Computed values

With r²SCAN+rVV10, we obtain for RbY21Ni14Si14Cl14 (space group P-3, no. 147) a G of 16 GPa and an E-modulus of 41 GPa.
Calculations on a (110)-oriented RbKTa2Te2O12 surface (space group C2221, no. 20) with r2SCAN meta-GGA yield a surface energy γ of 1.0 J m-2.
With r²SCAN+U, we obtain for Sc3IrV4O16 (space group C2/m, no. 12) a total magnetic moment per atom of 0.0 μ_B/atom.
With r2SCAN meta-GGA, we obtain for ScCu2Al (space group Fm-3m) a mean formation energy of a set of vacancies of 0.80 eV.
With HSE06 hybrid DFT, we obtain for KCuO (space group I4/mmm, no. 139) an enthalpy of formation of -1.0 eV/atom.
Calculations on Tl6W2TeO18 (space group P42/mnm, no. 136) with r²SCAN+rVV10 yield a total magnetic moment per atom of 0.0 μ_B/atom.
With DFT (PBEsol), we obtain for NaZr2Nb2Ge2O (space group P4/nmm) a volume per atom of 18 A^3/atom.
Calculations on MnPd15PS15 (space group P1, no. 1) with r2SCAN meta-GGA (remark: the magnetic order is undecided) yield a total magnetic moment per atom of 0.0 μ_B/atom.